DFT results

formula, symmetry, system, functional, calculated smallest direct gap [eV]
Sc2InYN4, Cmmm, -, PBEsol, 0.711
AlB2PAs2, No. 44, [010] axis strained uniaxially by +3.6%, HSEsol, 1.713
ordered Cs0.25K0.75H, No. 139, -, DD-r²SCANH, 5.280
Ba4SiGeO4Se4, Pm, -, PBEsol, 1.887